DFT results

Within r2SCAN with HSE06 band edges, Al vacancy in CaAl2SiO6 [Cc] (site 4a at 0.01 0.41 0.52) is found to have a ZPL energy for electron capture by the -2 charge state of 3.17 eV, a structural relaxation energy after a defect of charge -2 captures an electron of 1.21 eV, an average phonon energy for electron capture in charge state -2 of 72 meV, a lower bound on the Huang–Rhys factor S for electron capture in charge state -2 of 16.7, a classical activation energy for non-radiative electron capture by a centre of charge -2 of 0.79 eV and an Eem (radiative e⁻ capture, initial charge -2) of 1.96 eV.